Calculated properties

PBEsol gives Li2HgSiTe4 in I-42m a shear modulus (VRH average) of 10.03 GPa, a Young's modulus (Voigt–Reuss–Hill average) of 27.02 GPa, an elastic constant C11 of 42.98 GPa, an elastic constant C12 of 28.95 GPa and an elastic constant C13 of 22.61 GPa.
SevenNet-0 (machine-learned potential) predicts that CuAgCoBr4 in No. 82 has a shear modulus (VRH average) of 5.20 GPa, a Young's modulus (Voigt–Reuss–Hill average) of 14.18 GPa, a frequency of the highest optical mode at Γ in the computed cell of 202.4 cm^-1, a mixing enthalpy with respect to I-42m Cu2CoBr4 and I-42m Ag2CoBr4 of 1.280 meV/atom, a ν (Hill average) of 0.364 and a longitudinal wave velocity of the polycrystalline aggregate of 2.336 km s⁻¹.
rigid-ion Morse (force field) gives Ca2ZnO3 in No. 11 a shear modulus (VRH average) of 58.15 GPa, a Young's modulus (Voigt–Reuss–Hill average) of 151.3 GPa, a ν (Hill average) of 0.301, a longitudinal wave velocity of the polycrystalline aggregate of 6.793 km s⁻¹, a transverse sound velocity vt of the polycrystalline aggregate of 3.623 km s⁻¹ and a Debye temperature (elastic) of 525.0 K.
PET-OMat-S (machine-learned potential) gives Sc3Ru2Ni in No. 65 a shear modulus (VRH average) of 52.05 GPa, a Young's modulus (Voigt–Reuss–Hill average) of 137.5 GPa, a ν (Hill average) of 0.321, a longitudinal wave velocity of the polycrystalline aggregate of 5.420 km s⁻¹, a transverse sound velocity vt of the polycrystalline aggregate of 2.784 km s⁻¹ and a Debye temperature (elastic) of 366.1 K.
r2SCAN gives Nb2AsP in No. 7 a shear modulus (VRH average) of 106.0 GPa, a Young's modulus (Voigt–Reuss–Hill average) of 266.7 GPa, a frequency of the highest optical mode at Γ in the computed cell of 365.6 cm^-1, a mixing enthalpy with respect to I41md NbAs and I41md NbP of 17.61 meV/atom, a ν (Hill average) of 0.258 and a longitudinal wave velocity of the polycrystalline aggregate of 6.700 km s⁻¹.
PBEsol gives MgAl2Te4 in No. 111 a shear modulus (VRH average) of 15.10 GPa, a Young's modulus (Voigt–Reuss–Hill average) of 39.12 GPa, an elastic constant C11 of 48.76 GPa, an elastic constant C12 of 34.85 GPa and an elastic constant C13 of 21.41 GPa.
PET-OMAD-S (machine-learned potential) predicts that Sr2PdAgN in No. 123 has a shear modulus (VRH average) of 32.60 GPa, a Young's modulus (Voigt–Reuss–Hill average) of 83.47 GPa, an elastic constant C11 of 107.5 GPa, an elastic constant C12 of 19.64 GPa, an elastic constant C13 of 36.44 GPa and an elastic constant C33 of 201.6 GPa.
PET-OMat-S (machine-learned potential) predicts that Mg6TiO8 in No. 225 has a shear modulus (VRH average) of 94.51 GPa, a Young's modulus (Voigt–Reuss–Hill average) of 230.3 GPa, an elastic constant C11 of 230.8 GPa, an elastic constant C12 of 88.80 GPa, an elastic constant C44 of 114.4 GPa and a ν (Hill average) of 0.218.
PBEsol gives NaAlAsH in No. 186 a shear modulus (VRH average) of 25.21 GPa, a Young's modulus (Voigt–Reuss–Hill average) of 61.67 GPa, an elastic constant C11 of 98.50 GPa, an elastic constant C12 of 30.39 GPa and an elastic constant C13 of 17.26 GPa.
MACE-MPA-0 (machine-learned potential) gives SrMgSbH in No. 156 a shear modulus (VRH average) of 20.18 GPa, a Young's modulus (Voigt–Reuss–Hill average) of 48.78 GPa, an elastic constant C11 of 84.67 GPa, an elastic constant C12 of 39.36 GPa, an elastic constant C13 of 16.96 GPa and an elastic constant C33 of 18.68 GPa.
PET-OMAD-S (machine-learned potential) gives Sc6SbAs3Se2 in No. 5 a shear modulus (VRH average) of 51.53 GPa, a Young's modulus (Voigt–Reuss–Hill average) of 128.7 GPa, a ν (Hill average) of 0.249, a longitudinal wave velocity of the polycrystalline aggregate of 5.436 km s⁻¹, a transverse sound velocity vt of the polycrystalline aggregate of 3.144 km s⁻¹ and a Debye temperature (elastic) of 379.3 K.
PET-OMat-S (machine-learned potential) predicts that Ni2GaSb in P-6m2 has a shear modulus (VRH average) of 34.00 GPa, a Young's modulus (Voigt–Reuss–Hill average) of 93.18 GPa, an elastic constant C11 of 148.0 GPa, an elastic constant C12 of 121.2 GPa, an elastic constant C13 of 88.18 GPa and an elastic constant C33 of 184.6 GPa.